DFT results

[LDA] tetragonal HfNbCN [P4/mmm]: calculated band gap Eg = 0.00 eV